formula & case & theory & c-axis lattice thermal conductivity at 600 K from the Boltzmann transport equation with r2SCAN+U [W/(m K)] \\
\hline
monoclinic LaVO4 & temperature: 600 & r²SCAN+U & 1.62 \\